Computed values

HSE gives GaB₂P₃ in P3m1 a volume of 14 Å³ per atom. PET-OMat-S (machine-learned potential) gives Rb2CuBi in Cmcm (remark: without LO-TO splitting) a highest zone-center phonon frequency of 202 cm⁻¹.